Computed values

Formula & Symmetry & Functional & Result \\
\hline
Sr₂MnIrO₆ & I4/m, No. 87 & r²SCAN+U & ρ × λ (worst axis) 146 ×10⁻¹⁶ Ω m² \\
Sr3Ta2O2N4 & I4/mmm & r2SCAN & volume 15.2 Å³/atom \\
MnPt₉Zn₂ & P4/mmm, No. 123 & r2SCAN & formation energy per atom -0.42 eV per atom \\
C₁₄H₁₄MnN₂O₅S₂ & C2/c, No. 15 & r²SCAN+rVV10 & mean Mn spin magnetic moment including the spin polarization it induces 5 μB \\
SrEuTcH6 & F-43m & r2SCAN & abs(CQ) for Eu 154 MHz; highest zero-field quadrupole resonance frequency of the Eu nuclei 46.3 MHz; principal EFG component Vzz at the Tc site 10.3 ×10²¹ V/m²; Tc-site field-gradient asymmetry parameter 0.00; abs(CQ) for Tc 32.0 MHz; highest zero-field quadrupole resonance frequency of the Tc nuclei 5.34 MHz \\
Li₆CdPb & R3̄m, No. 166 & r2SCAN & reflectivity at 450 nm 28 %; reflectivity at 550 nm 62 %; reflectivity at 633 nm 73 %; reflectivity at 650 nm 75 % \\
Hg2CdTe3 & Cc & r²SCAN+rVV10 & shear modulus 13.3 GPa; Young's modulus E 36.1 GPa; Poisson ratio 0.36; density 7.15 g/cm3; hydrostatic bulk modulus 42.9 GPa; Ranganathan–Ostoja-Starzewski anisotropy index 1.2 \\
spinel ZnGa2O4 & Fd-3m & r2SCAN & K/μ 2.26; compressional wave velocity 7.12 km/s; vt 3.76 km/s; mean acoustic wave velocity 4.20 km/s; Debye temperature θD 574 K; minimum lattice thermal conductivity κ_min 1.7 W/m-K \\
Tb₂Au₅F₂₁ & P1̄, No. 2 & r2SCAN & shortest Au–F distance 1.90 Å; shortest Tb–F distance 2.15 Å \\
Pd₂Pt₃Zn₃ & Immm, No. 71 & r2SCAN & mean net atomic charge of Pd from Bader analysis -0.14 e; mean net atomic charge of Pt from Bader analysis -0.56 e; mean net atomic charge of Zn from Bader analysis 0.66 e \\
RaMg₂(AsO₄)₂ & R3̄, No. 148 & r2SCAN & principal EFG component Vzz at the As site -6.16 ×10²¹ V/m²; As-site field-gradient asymmetry parameter 0.00; abs(CQ) for As 46.3 MHz; highest zero-field quadrupole resonance frequency of the As nuclei 23.1 MHz \\
Co₂AsTe₂ & P6₃/mmc, No. 194 & r²SCAN+rVV10 & 5s orbital population per Te atom (occupied states) 1.9; mean energy of the filled tellurium 5s states measured from the Fermi level -11.72 eV; 5p orbital population per Te atom (occupied states) 4.1; mean energy of the filled tellurium 5p states measured from the Fermi level -3.57 eV \\